Simulation summary

Compound & Case & Functional & Remark & Result \\
\hline
clean (110)-oriented GaAs surface & neutral Ge atom on Ga's site, surface supercell of 1.35 nm² & rev-vdW-DF2//r2SCAN+rVV10 & r2SCAN+rVV10 missed its lab check & segregation energy from the sixth atomic layer to the top atomic layer, negative if favourable -0.64 eV; segregation energy, 6th atomic layer → 2nd atomic layer (negative = favourable) -0.13 eV; energy change on moving the atom from the sixth layer to the third layer -0.17 eV; segregation energy to the 4th atomic layer from the 6th (negative = energetically favored) 0.02 eV \\
clean (110)-oriented AlSb surface & neutral Be atom on Al's site, surface supercell of 1.61 nm² & rev-vdW-DF2//r2SCAN+rVV10 & r2SCAN+rVV10 missed its lab check; may include the trapping of the dopant's carrier & segregation energy from the sixth atomic layer to the top atomic layer, negative if favourable 0.09 eV; segregation energy, 6th atomic layer → 2nd atomic layer (negative = favourable) 0.20 eV; energy change on moving the atom from the sixth layer to the third layer 0.01 eV; segregation energy to the 4th atomic layer from the 6th (negative = energetically favored) -0.01 eV \\
clean InP(001)-2×4 with mixed dimers & neutral Cd atom on In's site, 2.77 nm² cell & HSE06-D3(BJ)//r2SCAN+rVV10 & r2SCAN+rVV10 missed its lab check & segregation energy from the sixth atomic layer to the top atomic layer, negative if favourable -0.42 eV; segregation energy from the sixth atomic layer to the second atomic layer (a fourfold site next to one cation) (negative if favourable) -0.18 eV; segregation energy from the sixth atomic layer to the second atomic layer (a fourfold site next to two cations) (negative if favourable) -0.34 eV; segregation energy from the sixth atomic layer to the second atomic layer (a threefold site next to one cation) (negative if favourable) -0.57 eV; segregation energy to the 4th atomic layer from the 6th (negative = energetically favored) -0.26 eV \\
Cl-passivated Si(110) & neutral N atom on Si's site, surface supercell of 1.25 nm² & r2SCAN+rVV10 & this method missed its lab check; includes a rearrangement of the surface; includes the strain of a crowded layer; other bonds change too; the dopant has lost some of that site's bonds & segregation energy from the sixth atomic layer to the top atomic layer, negative if favourable -0.88 eV \\